{"compound": "Zr6NbRh5 (001)", "space_group": "Immm", "system": "t_film = 6.9 Å", "method": "HISS", "calculated electronic band gap [eV]": 0.00}
{"compound": "Mo3Cr", "space_group": "Pm-3n", "method": "r2SCAN meta-GGA", "density of electronic states g(E) within roughly 0.4 eV on either side of the Fermi level [states/eV per atom]": 0.674}
{"compound": "Ba2MgAu4Si3", "space_group": "P-4m2", "system": "neutral N interstitial (N_i), 40-atom simulation cell", "method": "HLE17", "density of electronic states g(E) within roughly 0.4 eV on either side of the Fermi level [states/eV per atom]": 0.378}
{"compound": "CdBiS2Cl", "space_group": "C2/m", "system": "neutral Bi vacancy (V_Bi), 30-atom simulation cell", "method": "r2SCAN meta-GGA", "total spin moment per cell [Bohr magnetons]": 3}